DFT results

Calculations on PdSiSe3 (C2/m) with r2SCAN yield a formation energy of -0.30 eV per atom.
Calculations on Nb7RhGa24 (P4/mmm) with r2SCAN yield a shear modulus of 82 GPa and a Young's modulus of 204 GPa.
Calculations on cubic Ca₇Ce₈Re₈AgH₄₈ (F-43m, cubic) with r2SCAN yield a formation energy of -0.56 eV per atom.
Calculations on a neutral missing oxygen atom (V_O) in kanonaite (MnAlSiO₅) (O-rich regime) with r2SCAN+U yield a formation energy of 3.76 eV.
Calculations on the (100) surface of Y3GaC (Pm-3m) with r2SCAN yield a surface energy of 1.19 J/m².
With r2SCAN+U, we obtain for orthorhombic Sc₂TiO₅ (Cmcm, orthorhombic) a shear modulus of 70 GPa and a Young's modulus of 185 GPa.
Calculations on tetragonal Al₄C₂SeS (100) (I-4, tetragonal) with r2SCAN yield a surface energy of 1.87 J/m².
With r2SCAN, we obtain for La5AgTe4 (Immm) a theoretical band gap of 0.00 eV.
Calculations on tetragonal Fe₃B₂ (301) (P4/mbm, tetragonal) with r2SCAN yield a work function of 4.78 eV.
Calculations on monoclinic CuMg₅O₆ (10-1) (C2/m, monoclinic) with r2SCAN yield an ionization potential of 4.33 eV.
Calculations on Ba17MgCr12S36 (P1) with r2SCAN yield a formation energy of -1.75 eV per atom.
With r2SCAN, we obtain for a neutral missing silver atom (V_Ag) in orthorhombic K₂Ag₂GeS₄ (Fddd, orthorhombic) a change of the net moment by a vacancy of 0.89 μB.
With r2SCAN, we obtain for orthorhombic Ni₃GeS (Pmc2₁, orthorhombic) a formation energy of -0.32 eV per atom.
With PBEsol, we obtain for tetragonal Hf₂TiSi₂ (P4/mbm, tetragonal) a bulk modulus of 154 GPa.
With HSE06, we obtain for monoclinic Na₈Tl₇Ni₈GeF₄₈ (C2, monoclinic) a theoretical band gap of 1.27 eV.
With r2SCAN, we obtain for cubic VNi₂₇Si₂₆ (110) (Pm-3m, cubic) a surface energy of 0.65 J/m².
With r2SCAN, we obtain for monoclinic Sc₆Se₅ (10-1) (C2/m, monoclinic) (remark: on (10−1), next to Sc) a barrier to splitting adsorbed NH3 in r2SCAN of 0.86 eV, an energy of NH3's fragments side by side in r2SCAN of -2.18 eV and a transition-state energy for splitting NH3 in r2SCAN of -0.104 eV.
With r2SCAN+rVV10, we obtain for tetragonal Zr₃Ge₂ (201) (P4/mbm, tetragonal) a surface energy of 2.06 J/m².
With r2SCAN+U, we obtain for cubic Ca₃FeScSi₃O₁₂ (Ia-3, cubic) a shear modulus of 84 GPa and a Young's modulus of 213 GPa.
Experimentally, Zn3In2O6 (lamellar, wurtzite-type ZnO slabs interspersed with InO3 lamella, R-3m) has a band gap of 2.6 eV. Calculations on triclinic Zn₃In₂O₆ (P1, triclinic) with HSE06 yield a theoretical band gap of 2.43 eV.
With HSE06, we obtain for Ho2SnTe (I41/amd) a volume of 29.2 Å³ per atom.
With r2SCAN, we obtain for B2 LuZn (Pm-3m) a shear modulus of 46 GPa and a Young's modulus of 114 GPa.
With r2SCAN, we obtain for triclinic Sc₄Tc₆Si₈C (P1, triclinic) (ISPIN = 1) a formation energy of -0.70 eV per atom.
Calculations on x-C2S (P2₁/c, monoclinic) with r2SCAN+U, scaled to measurement yield an energy of Mn²⁺'s emission from r2SCAN+U of 2.03 eV.
Calculations on monoclinic Al₅As₃Se₃ (Cm, monoclinic) with r2SCAN+rVV10 yield a volume of 23.6 Å³ per atom.
With r2SCAN, we obtain for monoclinic Ca₅Ti₂N₆ (11-1) (C2/c, monoclinic) a surface energy of 0.97 J/m².
Calculations on wurtzite-derived Mg₂SbN₃ (Cmc2₁, orthorhombic) with HSE06 yield a theoretical least direct gap of 2.77 eV, a theoretical band gap with spin-orbit coupling of 2.77 eV, a density of 4.38 g/cm³ and an energy above competing phases of 43 meV/atom.
Calculations on the (110) surface of Ta2MnOs (Fm-3m) with r2SCAN yield a surface energy of 2.57 J/m².
With r2SCAN+U, we obtain for orthorhombic CrGeO₄ (Cmmm, orthorhombic) a density of 5.51 g/cm³, an energy above competing phases of 35 meV/atom and a states at Fermi level of 0.08 per eV per atom.
With r2SCAN, we obtain for antiperovskite Yb₃PbO (100) a surface energy of 1.00 J/m².
With r2SCAN, we obtain for huntite-type SmAl₃(BO₃)₄ an electronic permittivity by r2SCAN of 3.11.
With r2SCAN, we obtain for the (102) surface of CeCo2Si2 (I4/mmm) a work function of 4.17 eV.